Within ωB97X-D3(BJ), the transition state of the gas-phase protolysis NiCp2 + CH3C(O)OH → Ni(CH3C(O)O)Cp + CpH (triplet path) is found to have a breaking Ni–C bond length of 2.29 angstrom, a Ni-C Mayer bond order (breaking bond) of 0.80, a breaking H–O bond length of 1.28 angstrom, a H-O Mayer bond order (breaking bond) of 0.39, an interatomic distance R(Ni-O) of the incipient bond of 1.99 angstrom and a MBO(Ni···O) for the bond being formed of 0.47.